Formula	Space group	Case	Method	Remark	Result
orthorhombic SrCuO2	-	+2% uniaxial strain along [010], other dimensions held	GGA-PBEsol	doubtful	energy relative to the unstrained cell 3.146 meV/atom; uniaxial stress, positive in tension 3.860 GPa
Cd5ZnSSe5	P3m1	-3% biaxial strain in the (0001) plane, other dimensions held	Stillinger-Weber (force field)	-	energy relative to the unstrained cell 22.23 meV/atom; mean in-plane stress, positive in tension -4.747 GPa